DFT results

1. initially bare Ge(100), with buckled dimers (p(2×2)), then modified (added Br: 6.3 per nm²), recoil ejection of Br from the surface, kick along the outward normal to the Br atom, which has 1 Br-Ge bond to the surface and is outermost, 1.28 nm² cell at 0 K, one trajectory after a recoil of 3.941 eV: r²SCAN molecular dynamics gain in potential energy (at 17.28 fs) 0.73 eV, gain in potential energy (at 38.39 fs) 1.64 eV, gain in potential energy (at 64.73 fs) 2.40 eV, gain in potential energy (at 98.61 fs) 2.90 eV, gain in potential energy (at 134.61 fs) 3.02 eV
2. reconstructed β-Si<sub>3</sub>N<sub>4</sub>(0001) without any termination, one impact of a neutral 35 eV Ar atom, incident along the normal, aimed at a point 0.1 Å from the highest atom, which is N, on a line that passes 0.10 Å from N at the top and 1.47 Å from Si 0.6 Å below the top, slab at 0 K, depths below the host's highest atom, negative above it: r²SCAN molecular dynamics (remark: one trajectory, not a mean) gain in potential energy (at 1 fs) 0.00 eV, gain in potential energy (at 6 fs) 0.22 eV, gain in potential energy (at 11 fs) 2.04 eV, gain in potential energy (at 16.1 fs) 8.66 eV, gain in potential energy (at 17.2 fs) 10.21 eV, gain in potential energy (at 23.2 fs) 13.36 eV
3. initially clean Si(100)-p(2×2) (asymmetric dimers) with 5.1 HBr/nm² added, recoil ejection of H from the surface, kick along the outward normal to the H atom, which has 1 H-Si bond to the surface and lies 1.07 Å below the highest atom, 1.18 nm² cell at 0 K, one trajectory after a recoil of 3.932 eV: r²SCAN molecular dynamics gain in potential energy (at 2.04 fs) 0.86 eV, gain in potential energy (at 4.53 fs) 2.19 eV, gain in potential energy (at 8.01 fs) 3.00 eV, gain in potential energy (at 14.46 fs) 3.38 eV, gain in potential energy (at 54.9 fs) 3.66 eV, gain in potential energy (at 72.96 fs) 3.67 eV
4. clean (111)-oriented platinum surface, recoil ejection of Pt from the surface, kick 25° from the outward normal at a random open azimuth to the Pt atom, which has 9 Pt-Pt bonds to the surface and is outermost, 0.80 nm² cell at 0 K, one trajectory after a recoil of 10.52 eV: r²SCAN molecular dynamics gain in potential energy (at 19.34 fs) 0.71 eV, gain in potential energy (at 37.03 fs) 1.59 eV, gain in potential energy (at 55.63 fs) 2.46 eV, gain in potential energy (at 75.39 fs) 3.43 eV, gain in potential energy (at 100.47 fs) 4.59 eV, gain in potential energy (at 128.18 fs) 5.52 eV